First-principles data

Within r2SCAN+rVV10 shifted to the HSE06 gap, SrYAgTe2Se (space group Cmcm) is found to have a static refractive index n(0) of 2.78, an ε∞ of 7.75, a refractive index at 589 nm of 3.21, a double refraction at long wavelengths of 0.079, a birefringence (λ = 589 nm) of 0.278 and an energy at which direct absorption first reaches 1 per micrometre of 2.04 eV.